Computed values

1. Al3Zr (Pm-3m, cubic), Zr on Al's site paired with one Al vacancy: RPBE (remark: not checked against measurements) E_bind (Al vacancy and Zr on Al's site, > 0 is attractive) -0.06 eV
2. pristine platinum (111) surface, one impact of a neutral 14.3 eV Xe atom, 45° off-normal incidence, aimed along a line 1.63 Å from one top-layer Pt atom and 1.95 Å from another, substrate temperature 0 K, at the instant of maximum force on the projectile: r²SCAN molecular dynamics (remark: one trajectory, not a mean) total force on the impinging particle 14.7 eV/Å, separation between the projectile and its nearest Pt neighbour 2.14 Å, depth of the incident particle beneath the highest host atom (negative when above) -1.57 Å, kinetic energy carried by the projectile 8.12 eV
3. the aqueous cleavage of the Si-N bond of Si(NH2)2(OH)-NHSiH3 (a cluster model of silicon nitride) by acid hydrolysis with H3O⁺, no further explicit waters, etchant at 1 mol/L, an alternative to the lowest path found, associative path: PBE0-D3(BJ)/SMD//B3LYP-D4 (remark: this method missed its lab check; with so few waters the separated reactants lie too high, so the etchant seems too reactive; ωB97M-V's Si-N barriers are far below those from measured etch rates) Gibbs free energy barrier at 25 °C (largest rise from the reactants or any preceding minimum) 123.3 kJ/mol
4. β-Si3N4(0001) (6.0 NH2/nm², 6.0 NH/nm²), surface N atom (bonded to 3 Si, and to Hf of the adsorbate; 1.2 Å below the adsorbate-free surface's top heavy atom) beside the adsorbed product of the step N-H* + N-Hf(NEtMe)3* → (N)2Hf(NEtMe)2* + HNEtMe (earlier: Hf(NEtMe)4 binds at N-H and loses NEtMe as HNEtMe), 0.67 nm⁻² coverage: r²SCAN+rVV10 (remark: the product may have lower forms) shortest N-Si bond distance 1.75 Å, maximum bond distance r_max(N–Si) 1.77 Å, N–Hf bond length to the adsorbate 2.49 Å
5. 180-degree domain wall lying in the (100) plane of tetragonal BaTiO3, out-of-plane-polarized, biaxial in-plane strain ε∥ = -0.5%: HSE06 on r²SCAN+rVV10 geometries (remark: not checked against measurements) calculated band gap (of a single domain, on the supercell's k-mesh) 3.37 eV, calculated band gap (with the walls, on the supercell's k-mesh) 3.36 eV, valence band edge relative to the single-domain value 0.00 eV, conduction band edge relative to a single domain's -0.01 eV
6. HfO2 in the tetragonal P42/nmc phase with 6.25% aluminum and 6.25% phosphorus substitution on the cation sublattice, cell and ions relaxed to zero stress, single Hf28Al2P2O64 SQS cell: DFT-LDA (remark: not checked against measurements; the tetragonal cell is distorted, and is tetragonal only on average) short lattice constant of the pseudocubic cell 4.973 Å, length of the middle pseudocubic axis 5.006 Å, longest pseudocubic lattice constant 5.121 Å
7. polar Pca2₁ HfO2 containing Ba on 3.12% of cation sites together with compensating O-site vacancies on 1.56% of O sites, (111) film, +2% biaxial strain, Hf31BaO63 SQS cell, homogeneous polarization switching via Pbcm with O crossing the cation planes: r2SCAN meta-GGA (remark: the same calculation in r2SCAN+rVV10 missed its lab check; real films switch at far lower fields) Ec (intrinsic, max. path slope, forward) 20.0 MV/cm, intrinsic coercive field for backward switching, from the steepest slope of the energy path 17.6 MV/cm
8. bare Si(001)-2×1, band of the antisymmetric Si-H stretch of SiH3 bonded to Sn (one mode per cell) at the reacting site after the step SiH4(g) → SiH3* + H* (at the two atoms of one dimer (bare Si and bare Sn)), simulation cell of 2.4 nm²: DFT (PBEsol) (remark: the product may have lower forms) average length of the bonds undergoing the stretching vibration 1.497 Å
9. the reaction CH3CH2C(O)CCCHCHCH* + O* → CH3CH2C(O)CCCHCHC* + OH* on Mo(321): r²SCAN+rVV10//rev-vdW-DF2 (remark: the same calculation in rev-vdW-DF2 missed its lab check) activation energy Ea (reference: reactants adsorbed separately) 1.49 eV
10. reaction CH3CH(CH3)NC(CH3)O* + O* → CH3CH(CH2)NC(CH3)O* + OH* on the Co(0001) surface: optB88-vdW//rev-vdW-DF2 (remark: the same calculation in rev-vdW-DF2 missed its lab check) activation energy Ea (reference: reactants adsorbed separately) 1.56 eV
11. [RuF(OH)4(H2O)]²⁻ in aqueous solution, oct., spin mult. 2: B3LYP-D4/C-PCM with no outer waters maximum harmonic frequency ω_max 3810 cm-1
12. gas-phase reaction Zn(NCO)2⁻ → Zn(NCO)⁻ + NCO: ωB97M-V//ωB97X-D3(BJ) (remark: not checked against measurements) D(0 K) 3.40 eV
13. gas-phase reaction NiCp(NO) → NiCp + NO: a collision-limit estimate on PBE0-D3(BJ) with Lindemann falloff (remark: not checked against measurements) log10 of the upper-bound rate coefficient in s⁻¹ (300 °C, 100 Pa N2 buffer gas) -5.0
14. single Sc_Al defect in the first atomic layer of NiAl(110) (Al/Ni termination): BEEF-vdW on rescaled rev-vdW-DF2 geometries (remark: the same calculation in rev-vdW-DF2 missed its lab check on pure metals) E_sub (Sc replacing Al, solid Sc and Al as references) -0.26 eV, energy of segregation from the corresponding site 4.2 Å deep to this site (negative if favorable) -0.78 eV
15. electron-induced dipolar dissociation of gaseous SiF3Br into F⁻ and SiF2Br⁺: B2GP-PLYP-D3(BJ)//ωB97X-D3(BJ) (remark: not checked against measurements) thermodynamic threshold energy at 0 K 11.77 eV
16. [Ga(H2O)6]³⁺ dissolved in water, octahedral, S = 0: B3LYP-D4/C-PCM with no outer waters maximum harmonic frequency ω_max 3785 cm-1
17. the gas-phase ion-pair formation e⁻ + ZrCl3(OCH2CF3) → ZrCl3⁺ + OCH2CF3⁻ + e⁻: ωB97M-V//ωB97X-D3(BJ) (remark: not checked against measurements) thermodynamic threshold energy at 0 K 10.39 eV
18. wurtzite ZnO with Be on 8.33% of the cation sites, (0001) film at 0% biaxial strain, one quasi-random Zn44Be4O48 cell: DFT (PBEsol) (remark: not checked against measurements) a-axis lattice parameter 3.182 Å, unit-cell parameter c 5.140 Å
19. gaseous GaCl(OH)⁻, singlet, anion of: chloro(hydroxo)gallium: ωB97X-D3(BJ) Ga Hirshfeld charge -0.07 e, Cl Hirshfeld charge -0.52 e, Hirshfeld charge on the OH ligand -0.41 e
20. m-phase HfO2 (P21/c), uncompensated V_O site fraction 3.12%, epitaxially matched to polar-phase (001) at 0% in-plane biaxial strain, oriented to minimize its own energy, Hf32O62 cell: r²SCAN+rVV10 (remark: not checked against measurements) short lattice constant of the pseudocubic cell 5.015 Å, length of the middle pseudocubic axis 5.230 Å, longest pseudocubic lattice constant 5.231 Å
21. CHNH2(ads) → CNH2(ads) + H(ads) on Al-terminated γ-TiAl(110): r²SCAN+rVV10//rev-vdW-DF2 (remark: the same calculation in rev-vdW-DF2 missed its lab check; the slab's lower magnetic state isn't used) forward activation barrier from the adsorbed reactant 0.35 eV
22. bare bixbyite Y2O3(111), reaction Y* + BF3(g) → [1 B in Y's place]* + YF3(g) at a top Y atom (originally bonded to 5 O), 1.94 nm² cell: r²SCAN+rVV10 (remark: not checked against measurements) conversion reaction energy 2.57 eV
23. N2H4 adsorbed on the Ru(0001) surface with 1.9 preadsorbed acetylacetonate ligands per nm², 1.59 nm² cell, acac: acetylacetonate: r²SCAN+rVV10//rev-vdW-DF2 (remark: the same calculation in rev-vdW-DF2 missed its lab check on clean surfaces) energy of adsorption (negative = exothermic) -2.50 eV
24. hafnon (HfSiO4), silicon vacancy, charge -2, spin 1, about C2 symmetry, nucleus: Si with 4 O at 1.62 to 1.63 Å, 3.73 Å from the atom with the most spin, mean of 2 alike: HSE06 hybrid DFT (remark: this charge is never the stable one; the isotropic part lacks core polarization) isotropic part of the ²⁹Si hyperfine tensor -12.7 MHz, b(²⁹Si) (A∥ = a + 2b) -1.42 MHz
25. amorphous InGaZnO_x (In/Ga/Zn molar ratio 1/1/4), O atom (bonded to 1 Ga and 3 Zn; 2.62 Å from the defect) at an O vacancy (charge 0; the missing O was bonded to 1 Ga and 3 Zn; nearest metals Zn at 1.5 Å, Ga at 1.6 Å, Zn at 2.2 Å, Zn at 2.6 Å and Zn at 2.8 Å): r2SCAN meta-GGA (remark: not checked against measurements; a learned potential made the glass; includes a lasting rearrangement of the glass; with the core hole its sign may differ) initial-state O 1s core-level shift (CLS) from the mean O binding energy in the defect-free film -0.09 eV, initial-state contribution to the O 1s binding energy shift, referenced to the same atom with no defect present 0.34 eV
26. amorphous indium-gallium oxide (1:2 In:Ga), O atom (neighbours Ga at 1.81 Å (which has 4 O), Ga at 1.89 Å (6 O), In at 2.03 Å (5 O); 2.52 Å from the defect) at an O vacancy (charge 0; the missing O was bonded to 2 In and 2 Ga; nearest metals Ga at 1.8 Å, In at 1.8 Å, Ga at 2.2 Å, In at 2.8 Å and Ga at 3.5 Å): r²SCAN ΔSCF (remark: not checked against measurements; a learned potential made the glass; includes a lasting rearrangement of the glass) O 1s BE shift vs. mean O BE of the defect-free film -0.17 eV
27. single Bi atom on free-standing monolayer 1H-WS2 with a V_WS6 vacancy complex (one W and its six S neighbours missing): HSE06+rVV10 on r²SCAN+rVV10 geometries (remark: the same calculation in r2SCAN+rVV10 missed its lab check; the empty opening is metastable) Eb at the lowest-energy site, relative to the free atom (positive = bound) 6.85 eV, energy at the global minimum site vs. adatom on the pristine sheet -6.53 eV
28. a shorted capacitor of wurtzite ZnO (0001) between Rh(111) electrodes, 8 cation planes thick, fcc Rh strained to fit the film, abrupt single-domain model, planes counted from the interface that the polarization points away from: r²SCAN+rVV10 (remark: not checked against measurements) average atoms-in-molecules (AIM) charge per cation in cation layer 1 1.26 e, average atoms-in-molecules (AIM) charge per cation in cation layer 2 1.27 e, average atoms-in-molecules (AIM) charge per cation in cation layer 3 1.27 e, average atoms-in-molecules (AIM) charge per cation in cation layer 4 1.27 e, average atoms-in-molecules (AIM) charge per cation in cation layer 5 1.27 e, average atoms-in-molecules (AIM) charge per cation in cation layer 6 1.27 e
29. V_O near the interface of SiO2 and Si3N4, with SiO2 on top, 0.2 Å into a-Si3N4 from interface 1, 2 Si neighbors (EF = E_VBM of a-Si3N4, μ set by O2 molecules): HSE06 hybrid DFT (remark: one site in one model; the defect moves or rebonds away from this site; not converged with the cell's size; not checked against measurements) formation energy for a defect charge of +2 5.50 eV
30. the reaction CH3N(CH)CCHN(CH2)CH2* → CH3N(C)CCHN(CH2)CH2* + H* on Ni-terminated δ-Ni2Si(100) (axes b < a < c): RPBE//rev-vdW-DF2 forward activation barrier from the adsorbed reactant 0.99 eV
31. clean RuAl(110) surface, surface Ru atom (bonded to H, 6 Al and 4 Ru, and to Si of the adsorbate; 0.1 Å above the adsorbate-free surface's top heavy atom; one of 2 alike) beside reacted SiH3(NEt2) (split into C4H11NSi (on Al and Ru) and 2 × H (on Ru)), 1.00 nm⁻² coverage: r²SCAN ΔSCF on r²SCAN+rVV10 geometries (remark: its lab check passed, but had no case like this; its calibration, in a metal, may not carry over; other products may be lower) Ru 3d5/2 core-electron binding energy (CEBE) from EF on a scale anchored to one measured line 278.95 eV
32. amorphous InGaZnO4, Ga atom (bonded to 4 O; 3.70 Å from the defect) at interstitial H (charge +1; as a hydroxyl; nearest metals In at 2.4 Å, In at 2.6 Å, Ga at 2.9 Å, In at 3.0 Å and Ga at 3.1 Å): HSE06 on r²SCAN geometries (remark: such values missed their lab check; a learned potential made the glass) ⁷¹Ga C_Q -12.5 MHz